optB88-vdW gives AsCdGeP (space group R3m, No. 160) (+4.5% shear strain between [11-20] and [0001]) a calculated bandgap energy of 0.00 eV.